Calculated properties

formula; system; theory; remark; a_iso(¹¹⁵In) [MHz]; principal value of A(¹¹⁵In) with the smallest magnitude [MHz]; middle eigenvalue of the In-115 hyperfine matrix (ordered by magnitude) [MHz]; principal ¹¹⁵In hyperfine coupling constant of greatest magnitude [MHz]
amorphous InGaZnO4 (cooled at 3 K/ps); "In atom (neighbours O at 2.03, 2.11 and 2.18 Å; H at 1.77 Å; nearest metal In at 3.06 Å; 1.77 Å from the defect) at an O vacancy holding one H (charge 0; as H on metal; the missing O was bonded to 3 In; nearest metals In at 2.1 Å, In at 2.1 Å, In at 2.2 Å, Zn at 2.9 Å and Ga at 3.5 Å)"; HSE06 on r2SCAN geometries; "not checked against measurements; a learned potential made the glass; it may ionize in a larger cell; this method's Ga and In couplings were 30 to 70% too small in two measured radicals; the isotropic part lacks core polarization; this form is never the stable one in HSE06"; 468; 429; 432; 542